Calculations on B<sub>3</sub>AlN<sub>3</sub>As (space group Cm, No. 8) with DFT-HSE06 yield a formation energy of -0.59 eV atom⁻¹. Calculations on Ba<sub>2</sub>PSbO<sub>6</sub> (space group Fm-3m, No. 225) with DFT-PBEsol yield a formation energy of -2.22 eV atom⁻¹.